First-principles data

formula  symmetry  functional  logarithmic mean energy of the phonons that couple in r2SCAN [meV]  London penetration depth without defects in r2SCAN [nm]  coherence length without defects in r2SCAN [nm]  product of λ and the phonons' mean square energy in r2SCAN [meV²]
hexagonal PtRu₃  P-6m2, #187  r2SCAN  19.0  34  1323  181